| compound | symmetry | case | method | remark | lattice thermal conductivity at 200 K [W/(m K)] | lattice thermal conductivity at 400 K [W/(m K)] | lattice thermal conductivity at 600 K [W/(m K)] |
|---|---|---|---|---|---|---|---|
| corundum-type Ga2O3 | - | Al interstitial, q = +3, defect density 1×10²⁰ cm⁻³, without phonon-carrier scattering, orientational average | PBEsol (partly with r²SCAN force constants) + T-matrix and Boltzmann transport | the same calculation in r2SCAN missed its lab check on dopants that give free carriers; the defect's scattering is probably a little low | 16.8 | 8.75 | 6.13 |
| zinc-blende ZnSe | F-43m | Ge on Zn's site, charge +2, no free-carrier scattering, 1e20 defects/cm³ | HSE06 (partly with r²SCAN force constants) + T-matrix and Boltzmann transport | the same calculation in r2SCAN missed its lab check on dopants that give free carriers; the defect's scattering is probably a little low; the change in the bonds probably reaches beyond the atoms calculated | 20.1 | 10.3 | 6.70 |
| GaAs | - | substitutional Cr impurity at the Ga site, neutral defect with 3 unpaired electrons, concentration 1 × 10²⁰ cm⁻³ | PBEsol (partly with r²SCAN force constants) + T-matrix and Boltzmann transport | the same calculation in r2SCAN missed its lab check; leaves out scattering by the defect's spin or reorientation; rough, as its electronic state depends on the k-points | 19.6 | 11.9 | 8.55 |
| 4H-SiC | - | substitutional Ta impurity at the C site, 4H crystal with 1E20 cm-3 defects of charge +3, Ta shifted off the k-type C site as in a vacancy-interstitial complex, carrier-phonon scattering omitted, orientation-averaged | HSE06 (partly with r²SCAN force constants) + T-matrix and Boltzmann transport | the same calculation in r2SCAN missed its lab check on dopants that give free carriers; the defect's scattering is probably a little low; from a small supercell, whose images affect the defect strongly | 137 | 78.4 | 60.2 |